DFT results

We ran PBEsol on a slab model of the (100) surface of CaGa$_2$Ni$_2$ (about 8 Å thick) and found that its work function is 3.94 eV.

We ran LDA on a 2D form of Se$_4$Sn$_3$ and found that its work function is 5.38 eV.

We ran HSE03 on Bi$_2$Mg$_6$Rh(10$\bar{1}$0) surface [P$\bar{6}$2m] (21.1 Å film) and found that its work function is 3.77 eV.

When AlTe$_2$Y$_6$(10$\bar{1}$0) surface [P$\bar{6}$2m] (14.2 Å film) is calculated with LDA, the work function is 3.31 eV.

When Ag$_2$BaSb$_2$(110) surface [P4/nmm] (9.5 Å film) is calculated with r2SCAN, the work function is 4.05 eV.

When the (11-20) surface of Hf2C [R-3m] (6.5 Å film) is calculated with PBEsol, the work function is 3.34 eV.

When the (110) surface of SrSc4Ni5 [P4/mmm] (6.8 Å film) is calculated with WC, the work function is 2.63 eV.

We ran PBEsol on N$_2$ScY(10$\bar{1}$0) surface [R$\bar{3}$m] (4.8 Å film) and found that its work function is 3.47 eV.

We ran PBEsol on the point defect Sb$_{Te}$ in a sheet of Pt$_3$Se$_5$Te (1 in 4) (remark: doubtful) and found that its work function is 5.54 eV.

We ran PBEsol on AlBaCu$_2$(010) surface [Pmmn] (10.4 Å film) and found that its work function is 3.44 eV.

When As$_2$Zr$_3$(001) surface [Pnma] (10.1 Å film) is calculated with HSE06, the work function is 3.94 eV.

When a (001) film of CuSn2 (about 12 Å thick, with In for the outermost Sn) is calculated with HSE12, the work function is 4.26 eV.

When MoNTa(010) surface [Cm] (7.3 Å film) is calculated with r2SCAN, the work function is 3.84 eV.

We ran r2SCAN on Ga$_2$La$_3$Ni$_4$(010) surface [C2/m] (4.2 Å film) and found that its work function is 2.77 eV.

When Sc$_2$TiZn$_3$(110) surface [P4/mmm] (9.1 Å film) is calculated with GAM, the work function is 3.74 eV.

When BaGaPt(001) surface [P2$_1$3] (13.6 Å film) is calculated with HISS, the work function is 2.92 eV.